Computed values

Crystal & Space group & Case & Theory & Calculated energy gap [eV] & lab value \\
\hline
GeSnSTe & Amm2 & atomically thin sheet, 3 ML & HSE & 0.00 & - \\
BN & Fmm2 & atomically thin sheet, 4 ML & non-SCC DFTB+LJ (tight binding) & 3.77 & BN (hexagonal, P63/mmc): band gap = 5.9 eV (monolayer, 298 K, approximate value) \\